## N2 adsorbed on Ru(0001) precovered with 0.6 cymene per nm², 1.59 nm² cell, cymene: p-cymene
rev-vdW-DF2 results
d(N_ads–Ru_surf), shortest: 1.96 angstrom
N-N bond length of the adsorbed species: 1.12 angstrom